DFT results

Within HISS, a V_O carrying 2 extra H atoms near the amorphous SiO$_2$/orthorhombic Hf$_{0.5}$Zr$_{0.5}$O$_2$(100) interface (at a depth of 5.9 Å in orthorhombic Hf$_{0.5}$Zr$_{0.5}$O$_2$, measured from interface 1) (remark: one site in one model; shallow levels aren't counted; the passivant doesn't stay bonded at the defect; a broken-symmetry spin state) is found to have a stable charge state with the Fermi level at the VBM of orthorhombic Hf$_{0.5}$Zr$_{0.5}$O$_2$ of 4 e and a stable charge state (E$_F$ at CBM of orthorhombic Hf$_{0.5}$Zr$_{0.5}$O$_2$) of -4 e.